{"formula": "Ge3 S2 Se1 Sn3 Te3", "sg": "Cm, #8", "case": "(010) surface, 6.2 Å thin film", "xc": "PBEsol", "surface energy σ [J/m2]": 0.41}
{"formula": "Pt3 S3 Se2 Te1", "sg": "Cm, #8", "xc": "PBE+D3(BJ)", "cell length a [Å]": 11.45, "unit-cell parameter b [Å]": 3.730, "cell parameter along the c axis [Å]": 8.006}
{"formula": "L12 PdCu₃", "sg": "Pm3̄m, #221", "case": "(111) surface, 10.6 Å thin film", "xc": "MACE-MPA-0 (machine-learned potential)", "surface energy σ [J/m2]": 1.28}
{"formula": "SnSiO4", "sg": "P-421m", "case": "In substituting for Sn, 1 in 4", "xc": "PBE", "remark": "doubtful: it includes the strain energy of another functional's geometry", "ΔE_sub [eV]": 1.17}
{"formula": "Se1 Te1 W1", "sg": "P6₃mc, #186", "case": "freestanding sheet, layer count 3", "xc": "LDA", "remark": "doubtful", "electron affinity (EA) [eV]": 5.33}
{"formula": "PbSnSe2", "sg": "R-3m", "case": "(11-20) surface, 17.3 Å film", "xc": "r2SCAN", "electron affinity (EA) [eV]": 3.73}
{"formula": "ordered Sb₂Se₁.₅Te₁.₅", "sg": "Cm, #8", "case": "freestanding sheet, layer count 1", "xc": "r²SCAN+D3(BJ)", "remark": "doubtful", "electron affinity (EA) [eV]": 4.25}
{"formula": "N3 Ti2 Zr1", "sg": "P3̄m1, #164", "case": "(101̄0) surface, 5.3 Å thin film", "xc": "PET-OMAD-S (machine-learned potential)", "surface energy σ [J/m2]": 3.03}
{"formula": "Zn2SnO4", "sg": "Pbam", "case": "(010) surface, 4.9 Å film", "observed": "Zn2SnO4 (Fd-3m): electron affinity 4.1 eV", "xc": "HSE06@PBE", "electron affinity (EA) [eV]": 4.10}
{"formula": "Ga1 S1 Se1 Tl1", "sg": "P3m1, #156", "case": "freestanding sheet, layer count 2", "xc": "HSE06@PBE", "theoretical min. direct gap [eV]": 0.741}
{"formula": "K1 La1 O6 Ta2", "sg": "Cmmm, #65", "case": "nitrogen dopant on an oxygen site (site 1 of 3), 1 out of 18", "xc": "PBEsol", "ΔE_sub [eV]": 2.26}
{"formula": "Fe1 Ru1 Sc1 Ta1", "sg": "P4mm, #99", "case": "(110) surface, 8.7 Å thin film", "xc": "PBEsol", "theoretical band-gap energy [eV]": 0.00}
{"formula": "alpha-Sn", "sg": "Fd-3m", "case": "(111) surface, 11.5 Å film, hydrogen-capped", "xc": "PBE", "remark": "doubtful", "near-Fermi-level density of states (DOS, window half-width ≈ 0.2 eV) [states/eV per atom]": 0.030}
{"formula": "niobium pentoxide (Nb₂O₅)", "case": "neutral vacancy on the oxygen sublattice (site 4 of 5) in a sheet, 28-atom host supercell", "xc": "PBEsol", "remark": "doubtful: the moment doesn't fit the electron count, so bands are partly filled on this k-mesh", "total spin magnetic moment of the cell [μB]": 1.556, "max. atomic spin moment m_s [μB]": 0.511}
{"formula": "Br1 N3 Sn1 Ti2", "sg": "P4/mmm, #123", "xc": "PBEsol", "lowest optical phonon frequency at Γ (imaginary shown as negative) [cm^-1]": 73.50}
{"formula": "Sn3Si5", "sg": "P-43m", "xc": "PBEsol", "reciprocal of the direction-averaged inverse hole effective mass [m0]": 0.159, "modulus of rigidity (Hill average) [GPa]": 41.79, "isotropic Young's modulus in the Voigt–Reuss–Hill (VRH) scheme [GPa]": 104.1, "highest Γ-point phonon frequency of the simulation cell [cm^-1]": 423.9, "enthalpy of mixing ΔH_mix with respect to pure Fd3̄m silicon and Fd3̄m tin [meV per atom]": 136.0}